[r²SCAN] ScCuAu [I4mm] (remark: metallic, and in good metals electrons carry most of the heat): bulk over shear modulus = 2.53, longitudinal sound speed = 4.30 km/s, transverse sound speed = 2.18 km/s, mean sound speed = 2.45 km/s, Debye temperature = 286 K, minimum lattice thermal conductivity = 0.74 W/(m K)
[r²SCAN] Gd2Pt [Pnma]: energy of formation = -0.92 eV/atom
[r²SCAN] Ti₈FeCo₂ [C2/m]: mean Bader charge (Ti) = 0.88 e, mean Bader charge (Fe) = -2.54 e, mean Bader charge (Co) = -2.24 e
[r²SCAN] Sr₄Pt₄Si [P4₂/n]: mean interband ε2 from 800 to 2500 nm = 29
[r²SCAN] ThRh2 [P63/mmc]: resistivity times mean free path along worst axis = 52.0 ×10⁻¹⁶ Ω m²
[r²SCAN] Y2Ru3Rh [R-3m]: nearest neighbours (Ru–Ru) = 2.60 Å, nearest neighbours (Ru–Rh) = 2.71 Å, nearest neighbours (Y–Rh) = 3.06 Å
[r²SCAN] SrRhAsF [P4/nmm]: nearest neighbours (Rh–As) = 2.45 Å, nearest neighbours (Sr–F) = 2.49 Å
[r²SCAN] PbMgSi₂O₆ [C2/c]: mean Bader charge (Pb) = 1.47 e, mean Bader charge (Mg) = 1.78 e, mean Bader charge (Si) = 3.32 e, mean Bader charge (O) = -1.65 e
[r2SCAN+U] Tb₂Co(SO₄)₂(TeO₃)₂ [P-1]: other spins edge below the valence band top = 0.05 eV, other spins edge above the conduction band bottom = 0.37 eV
[r2SCAN+rVV10] Ca₃PbBr₈ [P6₃mc]: energy of formation = -1.97 eV/atom
[r²SCAN] BiSc₆Se₅ [C2/m] (remark: metallic, and in good metals electrons carry most of the heat): electronic thermal conductivity by Wiedemann Franz at 300 K = 9.6 W/(m K), bulk over shear modulus = 1.87, longitudinal sound speed = 4.99 km/s, transverse sound speed = 2.79 km/s, mean sound speed = 3.11 km/s, Debye temperature = 333 K, minimum lattice thermal conductivity = 0.76 W/(m K)
[r2SCAN+rVV10] SrLaAsS [R3m]: theoretical least direct gap = 1.24 eV